Relaxed structures from a DFT study of interstitial C in Bi3SbTe6 (R-3m)

They can include metastable forms and reference structures, such as a clean host or a free molecule. Learned potentials proposed many of the starting structures, and made any amorphous part.

A periodic cell (Bi18CSb6Te36, charge +1, atomic moments summing to 0.6 μB), relaxed in r2SCAN+rVV10:
61
Lattice="-4.3691 -2.5225 -10.4233 8.7383 5.045 -10.4233 0 -15.1351 0" pbc="T T T"
Sb 4.384 -7.531 -18.765
Bi 4.362 -0.031 -18.823
Te 4.344 -10.082 -17.163
Te 2.159 1.216 -17.121
Te 2.265 -6.327 -17.025
Te 4.391 -2.513 -17.032
Te 2.228 -9.107 -14.528
Te 6.055 -8.937 -14.351
Te 0.009 -5.037 -14.279
Te -0.012 -12.717 -14.179
Te 2.119 -1.217 -14.213
Te 6.621 -1.226 -14.185
Te 4.362 2.427 -14.234
Te 4.397 -5.012 -14.127
C 4.073 -8.511 -13.754
Bi 0.031 -7.568 -12.555
Bi 2.188 -11.466 -12.471
Bi -2.178 -11.325 -12.481
Bi -2.174 -3.789 -12.482
Bi 2.164 -3.727 -12.509
Bi 6.608 -3.715 -12.457
Sb -0.007 -0.023 -12.461
Bi 4.367 -0.04 -12.452
Bi 6.5 3.718 -12.472
Sb 4.455 -7.244 -12.106
Te -2.211 -13.891 -10.479
Te 0.01 -10.106 -10.457
Te 4.343 -10.05 -10.467
Te -2.103 -6.342 -10.486
Te -4.332 -10.069 -10.388
Te 2.156 -6.3 -10.449
Te -0.01 -2.527 -10.426
Te 4.375 -2.547 -10.396
Te 2.168 1.234 -10.437
Te 6.575 1.229 -10.442
Te 6.774 -6.148 -10.183
Bi 2.151 -8.837 -8.413
Bi 6.52 -8.85 -8.433
Sb -0.039 -5.035 -8.354
Bi -2.189 -1.284 -8.409
Bi 2.171 -1.273 -8.379
Bi 6.568 -1.269 -8.361
Sb 4.375 2.522 -8.421
Bi 0.009 -12.586 -8.298
Bi -2.181 -8.848 -8.346
Bi 4.382 -5.041 -8.302
Te 2.276 -11.38 -6.677
Te 4.334 -7.611 -6.652
Te 0.014 -7.48 -6.66
Te -2.125 -3.817 -6.665
Te 4.371 0.091 -6.685
Te -0.027 -15.135 -6.63
Te -2.117 -11.311 -6.552
Te 2.125 -3.805 -6.641
Te 0.018 -10.083 -3.792
Te 2.144 -6.268 -3.79
Te 2.187 -13.829 -3.74
Te -0.02 -2.589 -3.748
Sb 0.038 -5.04 -2.027
Bi 0.053 -12.525 -1.936
Te -0.01 -0.019 -0.028

A periodic cell (Bi18CSb6Te36, charge +3, atomic moments summing to 0.6 μB), relaxed in r2SCAN+rVV10:
61
Lattice="-4.3691 -2.5225 -10.4233 8.7383 5.045 -10.4233 0 -15.1351 0" pbc="T T T"
Bi 4.289 -0.049 -18.802
Sb 4.375 -7.623 -18.746
Te 4.365 -10.044 -17.085
Te 2.257 -6.374 -17.09
Te 2.124 1.22 -17.061
Te 4.334 -2.549 -17.035
Te -0.04 -12.704 -14.187
Te 4.353 -12.608 -14.222
Te 2.223 -8.78 -14.219
Te 6.448 -8.826 -14.185
Te 4.343 -5.106 -14.213
Te 0.037 -5.024 -14.239
Te 2.126 -1.248 -14.214
Te 6.559 -1.25 -14.129
Bi 2.127 -11.305 -12.555
Bi 0.036 -7.502 -12.466
Sb 4.348 -7.528 -12.501
Bi -2.111 -3.785 -12.472
Bi 2.191 -3.776 -12.458
Bi 6.526 -3.824 -12.483
Sb 0.021 -0.033 -12.505
Bi 4.321 -0.002 -12.478
Bi -2.216 -11.566 -12.322
Bi 6.35 -11.269 -12.321
Te -2.194 -13.896 -10.469
Te 4.346 -10.09 -10.466
Te 8.708 -2.527 -10.455
Te 2.162 -13.851 -10.406
Te -0.012 -10.082 -10.442
Te -2.203 -6.318 -10.433
Te 2.175 -6.325 -10.44
Te 6.56 -6.338 -10.405
Te -0.022 -2.522 -10.433
Te 4.342 -2.538 -10.405
Te 6.531 1.239 -10.441
Bi 4.525 -5.183 -8.465
Sb -0.151 -5.129 -8.472
Bi 2.142 -1.061 -8.46
Bi -0.042 -12.603 -8.393
Bi -2.261 -8.867 -8.381
Bi 6.539 -8.879 -8.385
Sb 4.325 -12.588 -8.346
Bi 2.093 -8.793 -8.324
Bi -2.196 -1.364 -8.328
Bi 6.508 -1.281 -8.347
Te 2.216 -11.386 -6.666
Te -0.078 -7.503 -6.672
Te -2.166 -3.883 -6.669
Te 2.086 -3.849 -6.742
Te 4.347 0.093 -6.664
Te -0.033 -15.106 -6.635
Te -2.24 -11.383 -6.644
Te 4.367 -7.605 -6.633
C 1.485 -4.186 -4.77
Te 2.019 -6.025 -3.872
Te 0.166 -2.796 -3.885
Te -0.003 -10.112 -3.806
Te 2.248 1.271 -3.803
Bi 0.013 -12.69 -2.136
Sb -0.135 -5.125 -1.844
Te 0.002 -0.016 -0.02

A periodic cell (Bi18CSb6Te36, charge +3, atomic moments summing to 0.6 μB), relaxed in r2SCAN+rVV10:
61
Lattice="-4.3691 -2.5225 -10.4233 8.7383 5.045 -10.4233 0 -15.1351 0" pbc="T T T"
Sb 4.389 -7.608 -18.764
Bi 4.417 0.004 -18.793
Te 4.39 -10.032 -17.051
Te 2.288 -6.305 -17.082
Te 2.183 1.252 -17.141
Te 4.387 -2.525 -17.048
Te 0.075 -12.678 -14.172
Te 4.406 -12.585 -14.237
Te 2.241 -8.798 -14.203
Te 6.482 -8.761 -14.174
Te 0.035 -5.071 -14.212
Te 4.375 -5.087 -14.185
Te 2.163 -1.159 -14.176
Te 6.611 -1.225 -14.211
Bi -2.094 -11.388 -12.52
Bi 2.262 -11.313 -12.468
Bi 0.043 -7.575 -12.454
Sb 4.36 -7.509 -12.521
Bi 2.196 -3.679 -12.517
Bi 6.57 -3.733 -12.46
Bi 4.448 0.05 -12.468
Bi 6.601 3.803 -12.5
Bi -2.143 -3.985 -12.389
Sb 0.146 0.082 -12.373
Te -2.177 -13.859 -10.404
Te 2.204 -13.86 -10.417
Te -4.342 -10.093 -10.378
Te 0.011 -10.095 -10.402
Te 4.401 -10.088 -10.392
Te -2.164 -6.33 -10.441
Te 2.196 -6.28 -10.376
Te 6.548 -6.273 -10.44
Te -4.34 -2.507 -10.446
Te 0.018 -2.521 -10.41
Te 4.369 -2.506 -10.405
Te 6.576 1.283 -10.405
Sb 4.507 2.602 -8.581
Bi 2.217 -8.613 -8.526
Bi 6.761 -1.343 -8.526
Bi -0.038 -12.678 -8.38
Bi 6.582 -8.789 -8.365
Bi -2.195 -1.27 -8.386
Bi 2.111 -1.259 -8.376
Bi -2.127 -8.877 -8.289
Sb -0.02 -5.011 -8.342
Bi 4.356 -4.965 -8.287
Te 0.043 -7.477 -6.661
Te 2.351 -11.633 -6.553
Te -2.226 -11.402 -6.624
Te 4.374 -7.543 -6.62
Te -2.124 -3.801 -6.634
Te 2.12 -3.792 -6.62
Te -0.039 -0.025 -6.608
Te 4.207 0.274 -6.542
C 2.886 1.663 -5.657
Te 0.002 -10.055 -3.789
Te 2.155 -6.274 -3.758
Te 0.023 -2.618 -3.763
Te 2.283 -13.809 -3.686
Sb 0.043 -5.073 -2.081
Bi -0.155 -12.476 -1.957

A periodic cell (Bi18CSb6Te36, charge +1, atomic moments summing to 0.6 μB), relaxed in r2SCAN+rVV10:
61
Lattice="-4.3691 -2.5225 -10.4233 8.7383 5.045 -10.4233 0 -15.1351 0" pbc="T T T"
Te 4.308 -5.013 -20.769
Sb 4.315 -7.561 -18.802
Bi 4.452 -0.029 -18.831
Te 2.224 1.248 -17.171
Te 4.372 -10.017 -17.057
Te 2.209 -6.267 -17.103
Te 4.346 -2.526 -17.045
Te 4.376 2.51 -14.261
Te 0.007 -12.714 -14.168
Te 2.284 -8.81 -14.2
Te 6.519 -8.793 -14.205
Te 4.348 -5.094 -14.167
Te 0.006 -5.034 -14.231
Te 6.592 -1.242 -14.197
Te 2.105 -1.248 -14.14
Bi -2.134 -11.353 -12.512
Bi 2.229 -11.358 -12.476
Bi 0.025 -7.593 -12.506
Sb 4.387 -7.521 -12.498
Bi 4.4 0.02 -12.477
Bi 6.594 3.764 -12.538
Bi -2.165 -3.823 -12.433
Bi 2.157 -3.785 -12.434
Bi 6.522 -3.744 -12.416
Sb 0.035 0.009 -12.401
Te 6.826 1.135 -10.677
Te -2.23 -13.859 -10.387
Te 2.212 -13.853 -10.412
Te -0.001 -10.104 -10.405
Te 4.38 -10.077 -10.412
Te -2.129 -6.364 -10.447
Te 2.19 -6.392 -10.372
Te 6.522 -6.27 -10.409
Te -0.014 -2.561 -10.383
Te 4.325 -2.507 -10.381
Te 8.718 5.02 -10.442
Sb 4.697 2.596 -8.754
Bi 6.592 -1.244 -8.465
Bi -2.237 -16.414 -8.381
Bi -0.12 -12.677 -8.381
Bi 6.587 -8.776 -8.369
Sb -0.001 -5.079 -8.4
Bi 4.341 -5.058 -8.352
Bi 2.081 -1.249 -8.351
Bi 2.174 -8.865 -8.305
Bi -2.184 -8.832 -8.347
C 3.397 -12.833 -7.104
Te -2.283 -11.391 -6.659
Te -2.12 -3.835 -6.664
Te -0.1 -15.17 -6.602
Te 4.394 -7.595 -6.593
Te 0.018 -7.535 -6.627
Te 2.121 -3.805 -6.641
Te 4.012 0.379 -6.475
Te 1.963 -11.522 -6.337
Te 2.273 -6.351 -3.873
Te 0.044 -2.604 -3.811
Te -0.053 -10.057 -3.735
Te 2.191 -13.841 -3.627
Sb 0.069 -5.068 -2.136
Bi -0.049 -12.584 -1.988
